PET-OMAD-S (machine-learned potential) run on W2IrNi [P4/mmm, tetragonal] (remark: without LO-TO splitting) finished: highest Γ-point phonon frequency = 222 cm-1
r²SCAN run on CdLaLuSiO6 [R3, rhombohedral] (remark: without LO-TO splitting) finished: highest Γ-point phonon frequency = 729 cm-1
PBEsol run on Ti2Cd [I4/mmm, tetragonal] (remark: without LO-TO splitting) finished: highest Γ-point phonon frequency = 273 cm-1
PET-OMAD-S (machine-learned potential) run on CuInGa4Te8 [P-42m, tetragonal] (remark: without LO-TO splitting) finished: highest Γ-point phonon frequency = 227 cm-1